Computed values

monoclinic InAl3P4 in Cm by mBEEF (remark: doubtful: it includes the strain energy of another functional's geometry) => formation energy -0.63 eV per atom
Ga3AlBAs5 in Imm2 by r2SCAN+D3(BJ) => formation energy -0.29 eV per atom
orthorhombic SrCaMgAsSb in Cmc21 by revTPSS (remark: doubtful: it includes the strain energy of another functional's geometry) => formation energy -1.07 eV per atom
orthorhombic Ba3Rh3CuIr2Sn6 in F222 by PET-MAD-S 1.6 (machine-learned potential) => formation energy -0.55 eV per atom
orthorhombic BaSrPbF6 in Imm2 by r2SCAN => formation energy -3.68 eV per atom
Hf4Co2SnSb in P-1 by mBEEF (remark: doubtful: it includes the strain energy of another functional's geometry) => formation energy -0.45 eV per atom
tetragonal LaSc5Zn4 in P4/mmm by r2SCAN+SOC (remark: doubtful: it includes the strain energy of another functional's geometry) => formation energy -0.32 eV per atom
tetragonal CaPtSiGe2 in I4mm by WC (remark: doubtful: it includes the strain energy of another functional's geometry) => formation energy -0.63 eV per atom